gaseous TaFCl2, name: dichlorofluorotantalum; ωB97X-D3(BJ) (remark: a ground state's spin is unsure); distance between Ta and F 1.842 Å; distance from the tantalum centre to a ligand chlorine atom 2.258 Å; θ(Cl–Ta–Cl) 120 °; bond angle ∠(Cl–Ta–F) 120 °